La2SiO4Se (Pbcm) by r2SCAN+rVV10 => volume 16.0 Å³ per atom
Nb4InBi (P4mm) by r2SCAN+rVV10 => density 9.11 g/cm³, energy above competing phases 143 meV/atom, cohesive energy 5.33 eV/atom, states at Fermi level 0.72 per eV per atom
SrCN2 (Pnnm) by r2SCAN meta-GGA => density 3.25 g/cm³, energy above competing phases -412 meV/atom, cohesive energy 5.73 eV/atom
alpha-SnO (P4/nmm) by r2SCAN+rVV10 (remark: with spin-orbit coupling) => energy above competing phases 45 meV/atom
Sr3MgGe5O14 (P321) by r2SCAN meta-GGA => volume 13.2 Å³ per atom
AgMgInTe3 (C222_1) by r2SCAN+rVV10 => net moment 0.00 μB per atom
WMo2Ni3Pd3 (Pmmn) by r2SCAN meta-GGA => shear modulus 87 GPa, Young's modulus 235 GPa
Zn2W3O8 (P6_3mc) by r2SCAN meta-GGA => net moment 0.00 μB per atom
LiRhCdSn (P6_3mc) by r2SCAN+rVV10 => bulk modulus 94 GPa
Na3LiW4Mo2Se8 (P-1), neutral selenium vacancy defect, Se-rich by r2SCANh => defect formation energy 3.59 eV
SrRuO4 (P-6) by r2SCAN meta-GGA => bulk modulus 29 GPa
Ti3NbIn2N2 (P3m1) by r2SCAN meta-GGA => shear modulus 87 GPa, Young's modulus 220 GPa
CuOsO4 (P2/c) by r2SCAN meta-GGA => net moment 0.16 μB per atom
CaCdBe(SO4)F4 (Pmma) by r2SCAN meta-GGA => net moment 0.00 μB per atom
PbGe2O5 (P2_1/c) by G0W0 with the Bethe-Salpeter equation (from r2SCAN) => energy of the lowest direct exciton by G0W0 and the Bethe-Salpeter equation 4.99 eV, calculated binding energy of the exciton that the optical gap counts 0.78 eV
pyrochlore Y2Zr2O7(211) by r2SCAN meta-GGA => surface energy 1.66 J/m²